Simulation summary

When SrFeF4 (I4/mcm, no. 140) is calculated with r2SCAN+U, the calculated energy band gap is 3.48 eV.
When Rb3HgPd2F9 (P-3m1, no. 164) is calculated with hybrid DFT (HSE06), the calculated energy band gap is 3.23 eV.
When HgNiO (Cmmm, no. 65) is calculated with hybrid DFT (HSE06), the calculated energy band gap is 0.00 eV.
When Sr2FeH6 (Fm-3m) is calculated with hybrid DFT (HSE06), the calculated energy band gap is 3.73 eV.
We ran hybrid DFT (HSE06) on Sr3OsO6 (P-1, no. 2) and found that its calculated energy band gap is 1.04 eV.
When Na4(O2)F5 (C2/m, no. 12) is calculated with DFT (r2SCAN), the calculated energy band gap is 0.73 eV.
When Tl2ZrI5Cl (I4mm, no. 107) is calculated with hybrid DFT (HSE06), the calculated energy band gap is 2.13 eV.
When CsInIBr (Pm, no. 6) is calculated with hybrid DFT (HSE06), the calculated energy band gap is 2.30 eV.
When PuH2Br6 (C2/c, no. 15) is calculated with hybrid DFT (HSE06), the calculated energy band gap is 1.62 eV.
When BaPb2IF5 (P4/nmm, no. 129) is calculated with hybrid DFT (HSE06), the calculated energy band gap is 3.87 eV.
We ran hybrid DFT (HSE06) on C10H8FNO4 (P-1) and found that its calculated energy band gap is 2.40 eV.
When CsRhTeO6 (P312, no. 149) is calculated with DFT (r2SCAN), the calculated energy band gap is 0.52 eV.
When LaMg2GeN (Cmcm) is calculated with hybrid DFT (HSE06), the calculated energy band gap is 0.00 eV.
When MnScInS3 (Cmcm, no. 63) is calculated with DFT (r2SCAN), the calculated energy band gap is 1.01 eV.
When CuMnPdO4 (Imma, no. 74) is calculated with hybrid DFT (HSE06), the calculated energy band gap is 0.73 eV.
When SrPdAlSi2 (I-4m2, no. 119) is calculated with DFT (r2SCAN), the calculated energy band gap is 0.00 eV.